Calculated properties

* non-crystalline InGaZnO₄ formed by cooling at 270 kelvin per picosecond, In atom (bonded to 4 O; 3.71 Å from the defect) at an O vacancy (charge +2; the missing O was bonded to 1 In, 2 Ga and 1 Zn; nearest metals Ga at 2.1 Å, In at 2.2 Å, Ga at 2.3 Å, Zn at 2.4 Å and Ga at 3.6 Å): HSE06 on r²SCAN geometries (remark: such values missed their lab check, which had only other elements; a learned potential made the glass) indium-115 quadrupolar coupling C_Q 228 MHz